According to r2SCAN, Pb2SnSSe2 (P-3m1) (+2% biaxial strain in the (10-10) plane) has a lowest zone-centre optic mode frequency (negative when imaginary) of -53.27 1/cm.